First-principles data

We ran mBEEF on CrNi5 (P4/mmm, no. 123) (remark: doubtful: it includes the strain energy of another functional's geometry) and found that its formation energy per atom is 0.08 eV/atom.
We ran HSE06 on Ag2CdSiSeTe3 (P1, no. 1) (P1 order with 42% unlike pairs) and found that its formation energy per atom is -0.32 eV/atom.